Sc₂Ge (No. 194)
functional: DFT-PBEsol
enthalpy of formation: -0.68 eV atom⁻¹

Ba2MnCo3Sb4 (C222)
functional: DFT-HSE06
remark: doubtful: it includes the strain energy of another functional's geometry
enthalpy of formation: -0.44 eV atom⁻¹

LaCd₂HgSi (No. 107)
functional: PET-OMat-S (machine-learned potential)
enthalpy of formation: -0.33 eV atom⁻¹

Ba₂CaSnSe₃S (No. 6)
functional: optB88-vdW
enthalpy of formation: -1.76 eV atom⁻¹

RbBiTe2 (R-3m)
functional: PET-OMAD-S (machine-learned potential)
enthalpy of formation: -0.59 eV atom⁻¹

BaCaFe (P21/m)
functional: DFT-r2SCAN
enthalpy of formation: 0.29 eV atom⁻¹

Li₄CuNI₂ (No. 71)
functional: DFT-HSE06
enthalpy of formation: -0.84 eV atom⁻¹

In3GaAl2P6 (P3m1)
functional: DFT-r2SCAN
enthalpy of formation: -0.48 eV atom⁻¹

ordered LaAs₀.₅Sb₀.₅ (No. 123)
functional: DFT (LDA)
enthalpy of formation: -1.38 eV atom⁻¹

NbRu5Si4 (P4/mmm)
functional: r2SCAN+rVV10
remark: doubtful: it includes the strain energy of another functional's geometry
enthalpy of formation: -0.60 eV atom⁻¹

RuPt₅ (No. 65)
functional: DFT-PBEsol
enthalpy of formation: 0.02 eV atom⁻¹

NbW₂MoSi₈ (No. 65)
functional: r2SCAN+SOC
enthalpy of formation: -0.37 eV atom⁻¹

MgZn5S4Te2 (Cm)
functional: r2SCAN+rVV10
enthalpy of formation: -0.92 eV atom⁻¹

ordered Hg₀.₇₅Zn₀.₂₅S (No. 121)
functional: DFT-r2SCAN
enthalpy of formation: -0.41 eV atom⁻¹

PdPtAgIn (No. 139)
functional: AM05
enthalpy of formation: -0.28 eV atom⁻¹

Ni3PdIn4 (Im-3m)
functional: DFT-r2SCAN
enthalpy of formation: -0.21 eV atom⁻¹

ordered Cd₀.₆Mg₀.₄S (No. 119)
functional: mBEEF
remark: doubtful: it includes the strain energy of another functional's geometry
enthalpy of formation: -1.11 eV atom⁻¹

Ta2Ru2CN (Pm)
functional: DFT-r2SCAN
enthalpy of formation: -0.27 eV atom⁻¹

Cu₃PtNi₂ (No. 156)
functional: DFT (LDA)
remark: doubtful: it includes the strain energy of another functional's geometry
enthalpy of formation: 0.03 eV atom⁻¹

BaAg₂SiSe₄ (No. 121)
functional: DFT-PBEsol
enthalpy of formation: -0.77 eV atom⁻¹

MoNi₃Zn₂ (No. 123)
functional: AM05
enthalpy of formation: -0.20 eV atom⁻¹

GaNbO₄ (No. 119)
functional: DFT-r2SCAN
enthalpy of formation: -2.54 eV atom⁻¹

Ti₄PdAg (No. 65)
functional: DFT-r2SCAN
enthalpy of formation: -0.24 eV atom⁻¹

Ti₂Ru₃Al (No. 123)
functional: AM05
enthalpy of formation: -0.74 eV atom⁻¹